ordered Ba$_{0.5}$Sr$_{0.5}$Ag$_2$GeSi (Amm2)
functional: HSE06 hybrid DFT
enthalpy of formation: -0.3 eV/atom